[r2SCAN on HSE06 geometries] α-gallium(III) nitride, cadmium–vacancy defect pair (Cd_Ga–V_N), charge +1, spin 1/2, about Cs symmetry, nucleus: Ga with 4 N at 1.93 to 1.98 Å, 5.45 Å from the atom with the most spin, mean of 2 alike (remark: this charge is never the stable one; rough, as it's sensitive to the k-mesh; the isotropic part lacks core polarization; in a test radical the isotropic part was over 25% off the all-electron value): isotropic hyperfine parameter a(⁶⁹Ga) = 19.6 MHz, axial hyperfine coupling constant b of ⁶⁹Ga (with A∥ = a + 2b) = 1.89 MHz